Calculated properties

r2SCAN+rVV10 run on MnKCs2F6 (space group I4/mmm, no. 139) (remark: the magnetic order is undecided) finished: magnetic moment = 0.40 μ_B/atom